Calculations on magnesium monosulfide (P4$_2$/mnm) (+2% biaxial strain in (110), no Poisson relaxation) with r²SCAN yield an E$_{strained}$ − E$_{unstrained}$ of 7.672 meV atom⁻¹ and a half-trace of the in-plane stress tensor (compression negative) of 2.567 GPa.

With PET-OMAD-S (machine-learned potential), we obtain for GaAlB$_2$N$_4$ (Amm2) (+0.8% isotropic strain within the (001) plane) an E$_{strained}$ − E$_{unstrained}$ of 1.493 meV atom⁻¹ and a half-trace of the in-plane stress tensor (compression negative) of 3.604 GPa.

Calculations on rubidium bisulfide (Cmcm) (-2% isotropic strain within the (001) plane) with LDA yield an E$_{strained}$ − E$_{unstrained}$ of 1.626 meV atom⁻¹ and a half-trace of the in-plane stress tensor (compression negative) of -0.530 GPa.

Calculations on zirconium disulphide (R-3m) (+3% isotropic strain within the (0001) plane) with r2SCAN+D3(BJ) yield an E$_{strained}$ − E$_{unstrained}$ of 19.63 meV atom⁻¹ and a half-trace of the in-plane stress tensor (compression negative) of 4.381 GPa.

Calculations on Li$_2$TeIBr$_5$ (Cm) (uniaxial strain ∥ [100]: -1%) with rVV10 yield an E$_{strained}$ − E$_{unstrained}$ of 0.309 meV atom⁻¹ and a uniaxial stress σ (positive in tension) of -0.331 GPa.

With GGA-PBEsol, we obtain for AuAgCl6 (P312) (+2.25% shear strain between [0001] and [1-100]) an E$_{strained}$ − E$_{unstrained}$ of 0.346 meV atom⁻¹ and a shear stress of 0.210 GPa.

Calculations on Sn4SiGe3 (Cm) (+1% uniaxial strain along [001], other dimensions held) with r2SCAN+rVV10 yield an E$_{strained}$ − E$_{unstrained}$ of 0.996 meV atom⁻¹ and a uniaxial stress σ (positive in tension) of 1.125 GPa.

With SCAN, we obtain for beryllium selenide (P4$_2$/mnm) (uniaxial [001] strain of +2%, laterally clamped) an E$_{strained}$ − E$_{unstrained}$ of 3.526 meV atom⁻¹ and a uniaxial stress σ (positive in tension) of 3.161 GPa.

Calculations on Al3As2Sb (P3m1) (+2% biaxial strain in the (0001) plane) with PET-MAD-S 1.6 (machine-learned potential) yield an E$_{strained}$ − E$_{unstrained}$ of 8.034 meV atom⁻¹ and a half-trace of the in-plane stress tensor (compression negative) of 2.502 GPa.

With PET-OMat-S (machine-learned potential), we obtain for ordered Nb$_{0.5}$Ta$_{0.5}$Mo$_2$ (Cmmm) (+1.5% [100]/[001] shear strain) an E$_{strained}$ − E$_{unstrained}$ of 1.392 meV atom⁻¹ and a shear stress of 1.802 GPa.

With mBEEF, we obtain for thortveitite (Sc2Si2O7) (C2/m) (+1.5% biaxial strain in the (100) plane) an E$_{strained}$ − E$_{unstrained}$ of 4.137 meV atom⁻¹ and a half-trace of the in-plane stress tensor (compression negative) of 3.855 GPa.

With r2SCAN-L, we obtain for ordered Ge$_{0.75}$Si$_{0.25}$ (P-4m2) (uniaxial strain ∥ [001]: +1.5%) an E$_{strained}$ − E$_{unstrained}$ of 3.143 meV atom⁻¹ and a uniaxial stress σ (positive in tension) of 1.632 GPa.

With rev-vdW-DF2, we obtain for WSTe (R3m) (+2% isotropic strain within the (0001) plane) an E$_{strained}$ − E$_{unstrained}$ of 11.13 meV atom⁻¹ and a half-trace of the in-plane stress tensor (compression negative) of 3.901 GPa.

Calculations on rubidium hexachlorozirconate (R-3) (+2.4% isotropic strain within the (11-20) plane) with r2SCAN+D3(BJ) yield an E$_{strained}$ − E$_{unstrained}$ of 3.209 meV atom⁻¹ and a half-trace of the in-plane stress tensor (compression negative) of 0.713 GPa.

Calculations on wurtzite GaP (P63mc) (+3.6% biaxial strain in the (10-10) plane) with LDA yield an E$_{strained}$ − E$_{unstrained}$ of 29.45 meV atom⁻¹ and a half-trace of the in-plane stress tensor (compression negative) of 6.219 GPa.

Calculations on ordered Sn$_{0.5}$Ge$_{2.5}$N$_4$ (F-43m) (-0.8% isotropic strain within the (001) plane) with PET-MAD-S 1.6 (machine-learned potential) yield an E$_{strained}$ − E$_{unstrained}$ of 1.448 meV atom⁻¹ and a half-trace of the in-plane stress tensor (compression negative) of -2.782 GPa.

With PET-MAD-S 1.6 (machine-learned potential), we obtain for Mg2CdO3 (P-3m1) (+0.8% biaxial strain in the (10-10) plane) an E$_{strained}$ − E$_{unstrained}$ of 1.288 meV atom⁻¹ and a half-trace of the in-plane stress tensor (compression negative) of 2.438 GPa.

Calculations on ordered MgAs$_{0.5}$P$_{3.5}$ (P1) (-1% isotropic strain within the (001) plane) with GGA-PBEsol yield an E$_{strained}$ − E$_{unstrained}$ of 1.359 meV atom⁻¹ and a half-trace of the in-plane stress tensor (compression negative) of -1.115 GPa.

Calculations on K$_2$HfH$_6$ (P-62m) (+0.5% isotropic strain within the (0001) plane) with GGA-PBEsol yield an E$_{strained}$ − E$_{unstrained}$ of 0.173 meV atom⁻¹ and a half-trace of the in-plane stress tensor (compression negative) of 0.449 GPa.

Calculations on Rb$_2$AsOF$_5$ (I4mm) (+1% biaxial strain in (110), no Poisson relaxation) with GGA-PBEsol yield an E$_{strained}$ − E$_{unstrained}$ of 0.424 meV atom⁻¹ and a half-trace of the in-plane stress tensor (compression negative) of 0.378 GPa.

Calculations on Rb2In2PbSn (P4mm) (+1.8% shear strain between [001] and [110]) with OFR2 yield an E$_{strained}$ − E$_{unstrained}$ of 0.411 meV atom⁻¹ and a shear stress of 0.135 GPa.

Calculations on w-boron nitride (P6$_3$mc) (uniaxial strain ∥ [11-20]: -1.5%) with PET-OMat-S (machine-learned potential) yield an E$_{strained}$ − E$_{unstrained}$ of 3.698 meV atom⁻¹ and a uniaxial stress σ (positive in tension) of -13.56 GPa.

Calculations on SrAl$_2$Te$_4$ (I422) (-2.25% biaxial strain in (001), no Poisson relaxation) with r2SCAN-L yield an E$_{strained}$ − E$_{unstrained}$ of 7.005 meV atom⁻¹ and a half-trace of the in-plane stress tensor (compression negative) of -1.439 GPa.

Calculations on graphite (carbon) (P6$_3$/mmc) (+2.4% [11-20]/[0001] shear strain) with LDA yield an E$_{strained}$ − E$_{unstrained}$ of 0.075 meV atom⁻¹ and a shear stress of 0.117 GPa.